Formula  Symmetry  System  measured  Functional  Remark  Bulk resistivity at room temperature [micro-ohm cm]
NiIn₂  I4/mcm  -  -  GGA-PBEsol  -  10.2
Ta₂RuAg  I4/mmm  -  -  GGA-PBEsol  -  26.5
B2 CoAl  Pm3̄m  -  resistivity 16.6 μΩ cm  r²SCAN  -  3.5
NbTiCN  P3m1  keeping the NbWCN lattice  -  r²SCAN  doubtful  93.2